First-principles data

formula  symmetry  system  theory  remark  result
TiCrNb16  C2/m  -  rev-vdW-DF2  -  DOS near E_F (about ±0.4 eV) 1.409 states/eV per atom
FeNi9Zn2  P4/mmm  at 5 GPa  PBEsol  -  DOS near E_F (about ±0.4 eV) 1.042 states/eV per atom; spin polarization around the Fermi energy -31.48 %; largest on-site spin moment 2.586 μ_B
CoNi2Cu3Al6  Pm  -  r2SCAN  -  DOS near E_F (about ±0.4 eV) 0.267 states/eV per atom; spin polarization around the Fermi energy -2.61 %; largest on-site spin moment 0.791 μ_B
Sr4Ru2CoNiSi4  P1  -  optPBE-vdW  -  DOS near E_F (about ±0.4 eV) 0.623 states/eV per atom
Nb7C2N5  Immm  (010)-plane biaxial strain: +2%, cell clamped out of plane  PBEsol  -  DOS near E_F (about ±0.4 eV) 0.441 states/eV per atom; E(ε) − E(0) 18.67 meV/atom; direction-averaged in-plane stress σ_ip (positive for tension) 13.54 GPa
Mg2Mo4NiRh5  I4/mmm  -  GAM  -  DOS near E_F (about ±0.4 eV) 0.720 states/eV per atom
Sc3TeS2  P-3m1  -  HSE06+D3(BJ)  -  DOS near E_F (about ±0.4 eV) 0.418 states/eV per atom
Fe2Co2Cu5Au3  Cm  -  HSE06  -  DOS near E_F (about ±0.4 eV) 0.284 states/eV per atom; spin polarization around the Fermi energy -21.64 %; largest on-site spin moment 3.265 μ_B
Fe5Sn2Si  Cmmm  under uniaxial strain of -1.5% in the [010] direction  PBEsol  not the ground state  DOS near E_F (about ±0.4 eV) 1.029 states/eV per atom; spin polarization around the Fermi energy 15.17 %; largest on-site spin moment 2.611 μ_B; E(ε) − E(0) 0.738 meV/atom; σ (uniaxial, tension positive) -1.234 GPa
ReWSe4  P-3m1  under 6 GPa pressure  LDA  -  DOS near E_F (about ±0.4 eV) 0.485 states/eV per atom
Ti12Cu3Ni  I4/mmm  under uniaxial strain of -1% in the [110] direction  HSE06  -  DOS near E_F (about ±0.4 eV) 0.685 states/eV per atom; E(ε) − E(0) 0.539 meV/atom; σ (uniaxial, tension positive) -1.185 GPa
IrRh3Al12  Imm2  +1.8% shear strain between [100] and [001]  SCAN  -  DOS near E_F (about ±0.4 eV) 0.215 states/eV per atom
Ta5CoRu5Pt  Imm2  applied [010]–[001] shear of +6.75%  r²SCAN+SOC  -  DOS near E_F (about ±0.4 eV) 0.680 states/eV per atom
WSn3S2Se6  P3m1  -  r²SCAN+rVV10  -  DOS near E_F (about ±0.4 eV) 0.187 states/eV per atom
HfTaTeSSe2  C2/m  (010)-plane biaxial strain: +1.6%, cell clamped out of plane  r²SCAN+D3(BJ)  -  DOS near E_F (about ±0.4 eV) 0.373 states/eV per atom; E(ε) − E(0) 3.013 meV/atom; direction-averaged in-plane stress σ_ip (positive for tension) 1.278 GPa
Mn2Ru2PdPt5Ni6  Fmm2  -  r2SCAN  -  DOS near E_F (about ±0.4 eV) 0.677 states/eV per atom; spin polarization around the Fermi energy -20.77 %; largest on-site spin moment 4.008 μ_B
Nb10Sn7  P-31m  -  HSE06  -  DOS near E_F (about ±0.4 eV) 0.461 states/eV per atom; G_Hill 58.21 GPa; isotropic Young's modulus in the Voigt–Reuss–Hill (VRH) scheme 151.7 GPa; stiffness matrix element C11 252.0 GPa; stiffness matrix element C12 124.7 GPa; stiffness matrix element C13 91.16 GPa
BeCu2PbSe4  Fmm2  -  PBEsol  -  DOS near E_F (about ±0.4 eV) 0.446 states/eV per atom
Ni8B3C  P422  -  MS-B86bl  -  DOS near E_F (about ±0.4 eV) 0.616 states/eV per atom
Ru2PO5  I41/amd  same cell size and shape as Fe2PO5  WC  -  DOS near E_F (about ±0.4 eV) 0.185 states/eV per atom
Au2Al2GeO6  C2/m  same cell size and shape as Ag2Al2GeO6  PBEsol  -  DOS near E_F (about ±0.4 eV) 0.177 states/eV per atom
TaNb5P6  Amm2  -1% biaxial strain parallel to (100)  LDA  -  DOS near E_F (about ±0.4 eV) 0.332 states/eV per atom; E(ε) − E(0) 2.866 meV/atom; direction-averaged in-plane stress σ_ip (positive for tension) -3.123 GPa
Ta2CrFe  Fm-3m  -  PBEsol+SOC  -  DOS near E_F (about ±0.4 eV) 0.699 states/eV per atom
InSnCu2  P-3m1  P-3m1 configuration, 25% heteroatomic pairs  r2SCAN  -  DOS near E_F (about ±0.4 eV) 0.341 states/eV per atom; total energy minus that of the P-3m1 configuration in which 50% of pairs are unlike 5.798 meV/atom
MgCdSc3Ag  I4/mmm  (110)-plane biaxial strain: +2%, cell clamped out of plane  r²SCAN+SOC  -  DOS near E_F (about ±0.4 eV) 0.895 states/eV per atom
Al7InP8  P-3m1  -  MS-PBEl  -  DOS near E_F (about ±0.4 eV) 0.186 states/eV per atom
CsLiCdF6  P-31c  -  mTASK  -  DOS near E_F (about ±0.4 eV) 0.609 states/eV per atom
NbW2AlC2  P63/mmc  same cell size and shape as ZrW2AlC2  r2SCAN  doubtful: the average over energy may be far from the value at the Fermi level itself, and can even change the other way  DOS near E_F (about ±0.4 eV) 0.525 states/eV per atom
Y2NiPdAs2  Pmc21  uniaxially strained by +1.6% along [010], zero transverse strain  HSE06  -  DOS near E_F (about ±0.4 eV) 0.245 states/eV per atom
Co4Ag3In3Sn2  R3m  -  PBEsol  not the ground state  DOS near E_F (about ±0.4 eV) 0.981 states/eV per atom; spin polarization around the Fermi energy -17.89 %; largest on-site spin moment 0.906 μ_B
VPtS3Se  P3m1  FM ordering  rev-vdW-DF2  -  DOS near E_F (about ±0.4 eV) 0.451 states/eV per atom; spin polarization around the Fermi energy 55.42 %; largest on-site spin moment 1.103 μ_B
TiRhCoTl  I-4m2  -  HISS  -  DOS near E_F (about ±0.4 eV) 0.277 states/eV per atom; largest on-site spin moment 1.833 μ_B